1. clean W(110), surface W atom (bonded to 10 W, and to O and C of the adsorbate; 0.1 Å above the adsorbate-free surface's top heavy atom; one of 3 alike) beside intact adsorbed W(CO)6, surface concentration Γ = 0.88 nm⁻²: PBEsol ΔSCF on r²SCAN+rVV10 geometries (remark: its lab check passed, but had no case like this; partly dissociated, with a bond stretched by over 18%; at best metastable, as a reacted form is lower) W 4f7/2 core-level binding energy relative to EF (calibrated against one experimental peak) 31.49 eV, W 4f7/2 core-level shift with respect to the substrate line 0.10 eV